Crystal; System; Functional; Remark; Result
Mo(PF₃)₆* → Mo(PF₃)₅* + PF₃* on Mo(110) precovered with 3.4 I atoms/nm²; 1.75 nm² surface supercell; harmonic transition-state theory on RPBE//rev-vdW-DF2; "the barrier may be too high, as the path starts above the reactants' lowest state; only an estimate, as no saddle converged"; log10 of the reactive sticking coefficient at 300 °C, neglecting site blocking by the layer -21.5
Al(CH₃)₂Cl(ads) → Al(CH₃)Cl(ads) + CH₃(ads) on Al₃Ta(110) (Al termination, F precoverage 15.1 nm⁻²); 1.4 nm² surface supercell; harmonic transition-state theory on rev-vdW-DF2; "this method missed its lab check on clean surfaces' barriers; the layer has a lower arrangement that the search missed; the saddle has no imaginary mode on a rigid slab; the surface itself rearranges; counts from the reactant's rearranged layer; the search may have missed a lower arrangement of the layer; may include a further rebuilding of the surface; any barrier to entering the layer is left out; may be too fast, as any rise to the separated fragments isn't counted"; log10 of the reactive sticking coefficient at 300 °C, neglecting site blocking by the layer -8.8
AlH(CH₃)₂* → Al(CH₃)₂* + H* on Al/Ir-terminated IrAl(110) with 7.8 preadsorbed CH₃ per nm²; 1.02 nm² surface supercell; harmonic transition-state theory on optB88-vdW//rev-vdW-DF2; "the same calculation in rev-vdW-DF2 missed its lab check on clean surfaces' barriers; the surface itself rearranges; the layer rearranges into a higher form than its reference, and a lower one may exist; any barrier to entering the layer is left out"; log10 of the reactive sticking coefficient at 300 °C, neglecting site blocking by the layer -11.0
reaction Ru(dmbd)(CO)3* → Ru(CO)3* + dmbd* on Ru(10-15) precovered with 1.2 dmbd per nm²; 1.69 nm² cell, dmbd: 2,3-dimethylbutadiene; harmonic transition-state theory on rev-vdW-DF2; "this method missed its lab check on clean surfaces' barriers; may be too fast, as any rise to the separated fragments isn't counted"; log10 of the reactive sticking coefficient at 300 °C, neglecting site blocking by the layer 0.0
reaction Rh(C2H4)2(acac)* → Rh(CH3C(O)CHC(CH2)O)(C2H4)2* + H* on Rh(111) precovered with 6.4 CH3 per nm²; 1.57 nm² cell, acac: acetylacetonate; harmonic transition-state theory on RPBE//rev-vdW-DF2; "the barrier may be too high, as the path starts above the reactants' lowest state; any barrier to entering the layer is left out; may be too fast, as any rise to the separated fragments isn't counted"; log10 of the reactive sticking coefficient at 300 °C, neglecting site blocking by the layer -34.8
splitting of adsorbed WO₂ into adsorbed WO and one O adatom on the Si-terminated (112) face of tetragonal WSi₂ precovered with oxygen at an areal density of 12.1 atoms/nm²; 1.24 nm² surface supercell; harmonic transition-state theory on RPBE//rev-vdW-DF2; "the surface itself rearranges; the layer rearranges into a higher form than its reference, and a lower one may exist; may include a further rebuilding of the surface; any barrier to entering the layer is left out; no saddle, and the path may rise further"; log10 of the reactive sticking coefficient at 300 °C, neglecting site blocking by the layer 0.0
the reaction SiH2Cl2* → SiHCl2* + H* on Si-terminated NbSi2(10-12) precovered with 16.3 F per nm²; 1.53 nm² cell; harmonic transition-state theory on rev-vdW-DF2; "this method missed its lab check on clean surfaces' barriers; the layer has a lower arrangement that the search missed; the surface itself rearranges; counts from the reactant's rearranged layer; may include a further rebuilding of the surface; no saddle, and the path may rise further"; log10 of the reactive sticking coefficient at 300 °C, neglecting site blocking by the layer -12.1
SiHCl₃(ads) → SiCl₃(ads) + H(ads) on iPr-amd-precovered (1.3 nm⁻²) Ni/Si-terminated NiSi(111); 1.54 nm² cell, iPr-amd: N,N'-diisopropylacetamidinate; harmonic transition-state theory on RPBE//rev-vdW-DF2; "the layer rearranges into a higher form than its reference, and a lower one may exist; may be too fast, as any rise to the separated fragments isn't counted"; log10 of the reactive sticking coefficient at 300 °C, neglecting site blocking by the layer -16.7
dissociation of adsorbed SiCl₄ into adsorbed SiCl₃ and Cl on the Co-covered, Si-terminated CoSi₂(111) surface (5.4 Co nm⁻²); 1.12 nm² surface supercell; harmonic transition-state theory on RPBE//rev-vdW-DF2; "the program warned about an electronic state; the saddle is mainly another motion than the bond's breaking; may be too fast, as any rise to the separated fragments isn't counted"; log10 of the probability of reaction per surface impingement from the gas at 300 °C -7.9
the reaction ScBr3* → ScBr2* + Br* on Al/Sc-terminated Al3Sc(111) precovered with 8.6 CH3 per nm²; 1.16 nm² cell; harmonic transition-state theory on r2SCAN+rVV10//rev-vdW-DF2; "the same calculation in rev-vdW-DF2 missed its lab check on clean surfaces' barriers; the barrier may be too high, as the path starts above the reactants' lowest state; the saddle has no imaginary mode on a rigid slab; may be too fast, as any rise to the separated fragments isn't counted"; log10 of the reactive sticking coefficient at 300 °C, neglecting site blocking by the layer -7.9
reaction HCl* → Cl* + H* on Si-terminated TaSi₂(10-12) precovered with 5.2 Cl per nm²; 1.53 nm² surface supercell; harmonic transition-state theory on rev-vdW-DF2; "this method missed its lab check on clean surfaces' barriers; any barrier to entering the layer is left out"; log10 of the reactive sticking coefficient at 300 °C, neglecting site blocking by the layer -1.4
CH₃CH(CH₃)OH(ads) → CH₃CH(CH₂)OH(ads) + H(ads) on Ir(111) at a CH₂CHCH₂ precoverage of 2.9 nm⁻²; 1.03 nm² surface supercell; harmonic transition-state theory on r2SCAN+rVV10//rev-vdW-DF2; "the same calculation in rev-vdW-DF2 missed its lab check on clean surfaces' barriers; the layer rearranges into a higher form than its reference, and a lower one may exist; any barrier to entering the layer is left out; may be too fast, as any rise to the separated fragments isn't counted"; log10 of the reactive sticking coefficient at 300 °C, neglecting site blocking by the layer -4.8